Q: What does rev-vdW-DF2 give for Ge2SSe3 (#6)?
A: The ΔE_f is -0.2 eV per atom.

Q: What does SCAN give for Co4TiZr3 (#47) (remark: doubtful: it includes the strain energy of another functional's geometry)?
A: The ΔE_f is -0.2 eV per atom.

Task: estimate the WC result for KO3Ru (#221) (remark: doubtful: it includes the strain energy of another functional's geometry).
Answer: ΔE_f -1.4 eV per atom

Task: estimate the DFT (PBEsol) result for Al2Ga3InN6 (#21).
Answer: ΔE_f -0.7 eV per atom

Task: estimate the PET-OMAD-S (machine-learned potential) result for CaInZn (#12).
Answer: ΔE_f -0.4 eV per atom

Task: estimate the DFT (LDA) result for CdO4Sn3 (#107) (remark: doubtful: it includes the strain energy of another functional's geometry).
Answer: ΔE_f -1.4 eV per atom

Task: estimate the PET-OMAD-S (machine-learned potential) result for Ag2GeS2Se2Sr (#18).
Answer: ΔE_f -0.7 eV per atom

Task: estimate the DFT (PBEsol) result for O6V2Zn (#38).
Answer: ΔE_f -2.1 eV per atom

Task: estimate the DFT (r2SCAN) result for Cu2GdGe2 (#139) (remark: doubtful: it includes the strain energy of another functional's geometry).
Answer: ΔE_f -0.5 eV per atom

Task: estimate the DFT (r2SCAN) result for CuInOTe (#129).
Answer: ΔE_f -0.7 eV per atom

Task: estimate the BEEF-vdW result for Al2NiSe4 (#12) (remark: not the ground state; doubtful).
Answer: ΔE_f -0.5 eV per atom

Task: estimate the PET-OMat-S (machine-learned potential) result for IrLiSnZr (#216).
Answer: ΔE_f -0.8 eV per atom

Q: What does DFT (PBEsol) give for AlIn3Mo2Sc (#65) (25% unlike-species pairs, Cmmm ordering)?
A: The ΔE_f is -0.1 eV per atom.

Q: What does DFT (LDA) give for Nb4S5Se3 (#156) (remark: doubtful: it includes the strain energy of another functional's geometry)?
A: The ΔE_f is -1.0 eV per atom.

Q: What does r2SCAN-L give for Ta3Sn (Pm-3n)?
A: The ΔE_f is 0.0 eV per atom.

Q: What does hybrid DFT (HSE06) give for Br6MgSn2 (#12) (remark: doubtful: it includes the strain energy of another functional's geometry)?
A: The ΔE_f is -1.1 eV per atom.

Q: What does RPA@r2SCAN give for B1 HgS (remark: doubtful: it includes the strain energy of another functional's geometry)?
A: The ΔE_f is -0.1 eV per atom.
Measurements on HgS (α, P3121) find a formation enthalpy of -58 kJ/mol.

Task: estimate the PET-OMat-S (machine-learned potential) result for FeGaZr4 (#124).
Answer: ΔE_f -0.3 eV per atom

Q: What does MACE-MPA-0 (machine-learned potential) give for Al2In2P3Sb (#160)?
A: The ΔE_f is -0.3 eV per atom.

Q: What does DFT (PBEsol) give for Hg4MgSe2Te3 (#12)?
A: The ΔE_f is -0.2 eV per atom.

Q: What does TM give for Al3As4Ga4Sb3 (#44) (remark: doubtful: it includes the strain energy of another functional's geometry)?
A: The ΔE_f is -0.2 eV per atom.

Task: estimate the DFT (PBEsol) result for Cs4In4Po3Te (#8).
Answer: ΔE_f -0.6 eV per atom

Task: estimate the PET-OMat-S (machine-learned potential) result for Ge4Ni2Pt (#166).
Answer: ΔE_f -0.3 eV per atom

Task: estimate the PET-OMat-S (machine-learned potential) result for Mo3Re5 (#123).
Answer: ΔE_f 0.2 eV per atom

Q: What does PET-MAD-S 1.6 (machine-learned potential) give for In3Rh2Ru (#139) (56% unlike-species pairs, I4/mmm ordering)?
A: The ΔE_f is -0.4 eV per atom.

Task: estimate the SOGGA result for BaCuMnSe3 (P21/m) (remark: doubtful: it includes the strain energy of another functional's geometry).
Answer: ΔE_f -0.9 eV per atom

Task: estimate the PET-OMat-S (machine-learned potential) result for AsLaPd2Sb (#129).
Answer: ΔE_f -0.9 eV per atom

Task: estimate the DFT (PBEsol) result for Al3Ca2Ga5 (#38).
Answer: ΔE_f -0.3 eV per atom

Q: What does DFT (r2SCAN) give for BIr3Sm (#221)?
A: The ΔE_f is -0.5 eV per atom.

Task: estimate the DFT (LDA) result for AgHg2InSe4 (#40) (remark: doubtful: it includes the strain energy of another functional's geometry).
Answer: ΔE_f -0.3 eV per atom

Task: estimate the DFT (PBEsol) result for Al2FeLaO6 (#123) (remark: not the ground state).
Answer: ΔE_f -2.5 eV per atom

Task: estimate the DFT (LDA) result for CdPb2SnTe4 (#160) (30% unlike-species pairs, R3m ordering) (remark: doubtful: it includes the strain energy of another functional's geometry).
Answer: ΔE_f -0.3 eV per atom